Calculated properties

* Nb4Ta3Mo2 (No. 164), P = 6 GPa: PET-OMat-S (machine-learned potential) cell volume per atom 17.1 Å3/atom
* perovskite YScO3, -3% uniaxial strain parallel to [001]: LAK calculated smallest direct gap 5.330 eV